Within ωB97M-V/SMD//B3LYP-D4, H$_{3}$PO$_{4}$ cleavage of the Si-O bond in Si(CH$_{2}$OH)(OH)$_{2}$-OSiH$_{3}$, a cluster model of a low-k film or silane monolayer, in aqueous solution (explicit solvation by 3 further H2O, 1 mol dm⁻³ etchant, by an associative mechanism) (remark: this method missed its lab check) is found to have an electronic energy of the product complex relative to the separated reactants of -34.9 kJ/mol.
the oxidation of the Ge–Si bond in SiGe (modeled as a GeH(SiH$_{3}$)(OH)-SiH$_{3}$ cluster) by H$_{2}$O$_{2}$ together with F⁻ in aqueous solution (3 extra explicit H2O, preassociated etchant at 1 mol/L, multistep oxidation) was studied in ωB97M-V/SMD//B3LYP-D4 (remark: this method missed its lab check), where its electronic energy of the product complex relative to the separated reactants equals -491.0 kJ/mol.